Calculated properties

Formula	Symmetry	Case	Method	Remark	Result	measured
Hg2ZnSeTe2	I-4m2	(100) surface, 9.0 Å film	SevenNet-0+D3(BJ) (machine-learned potential)	-	surface energy per unit area 0.3 J m⁻²	-
trigonal Ge3Si2C	P3m1	(11-20)-oriented surface, 3.7 Å thick film	GGA-PBEsol	-	surface energy per unit area 0.7 J m⁻²	-
hexagonal Fe-Ru compound Fe7Ru	P-6m2	Mo(Fe) (site 3 of 3), site fraction 1/21	GGA-PBEsol	doubtful	density of electronic states g(E) within roughly 0.4 eV on either side of the Fermi level 1.214 states/eV per atom	-
cubic Cr-Au compound CrAu7	Fm-3m	neutral Au(Cr), 32-atom supercell, Cr-rich conditions	GGA-PBEsol	-	E_form -0.7 eV	-
MoB	I41/amd	(110) surface, 5.5 Å film	r²SCAN	-	density of electronic states g(E) within roughly 0.4 eV on either side of the Fermi level 0.505 states/eV per atom	-
trigonal ordered In0.75Ga0.25Se	P3m1	neutral V(Ga), supercell size: 32 atoms	r2SCAN+rVV10	doubtful	total spin magnetic moment of the cell 1 Bohr magnetons	-
tetragonal Rh-Pb compound RhPb2	I4/mcm	-	RPBE	-	computed VBM–CBM gap 0.0 eV	band gap 0 eV (C16, a metal, no gap)
rhombohedral indium aluminum gallium sulfide In2AlGaS6	R3	-	GGA-PBE	-	orientationally averaged effective hole mass (harmonic average) 0.685 m_0; Voigt–Reuss–Hill shear modulus 28.16 GPa; Hill Young's modulus E_H 75.55 GPa; largest normal-mode wavenumber at the simulation cell's Brillouin-zone center 343.2 cm-1; mixing energy relative to InGaS3 and InAlS3 in the R32 structure -0.855 meV per atom; Poisson's ratio from the Hill-averaged bulk and shear moduli 0.341	-
tetragonal strontium copper oxide Sr2CuO4	I4/mmm	(001)-oriented surface, 18.3 Å thick film	r²SCAN	-	density of electronic states g(E) within roughly 0.2 eV on either side of the Fermi level 0.408 states/eV per atom	-
trigonal ordered In0.5Al0.5P	P3m1	-	HSEsol	-	computed maximum gap around the Fermi energy 2.218 eV; computed gap between the highest occupied and lowest unoccupied levels 2.218 eV	In0.5Al0.5P (alloy, F-43m): smallest direct gap 2.61 eV (film, 6e+17 carriers per cm³, p-type cladding layer in laser structure, photoreflectance)
tetragonal Ru-Ni-Ag-Al compound RuNiAgAl2	I4mm	-	GGA-PBEsol	-	bulk modulus K 166 GPa	-
hawleyite (CdS)	-	-	GGA-PBE	-	bulk modulus K 54 GPa	CdS (P63mc): bulk modulus 62 GPa
trigonal PbSi5C6	P31m	(10-10)-oriented surface, 9.6 Å thick film	GGA-PBE	-	EA 4.3 eV	-
rhombohedral ordered Ga0.5Al0.5N	R-3m	(11-20)-oriented surface, 4.4 Å thick film	GGA-PBE	-	mean nearest-neighbour distance 2.028 angstrom; extent of the slab's atomic coordinates along the surface normal 2.989 angstrom; minimum interatomic distance 1.982 angstrom	-
zincblende GaAs	F-43m	(110)-oriented surface, 8.2 Å thick film	GGA-PBE	-	mean nearest-neighbour distance 2.479 angstrom; extent of the slab's atomic coordinates along the surface normal 6.636 angstrom; minimum interatomic distance 2.466 angstrom	-
tetragonal ordered PdGe0.5Si0.5	P4/mmm	(110)-oriented surface, 8.6 Å thick film	GGA-PBE	-	computed VBM–CBM gap 0.0 eV	-